Li2YBiTe4 in P2/m; PET-OMAD-S (machine-learned potential); cell volume per atom 28 A^3/atom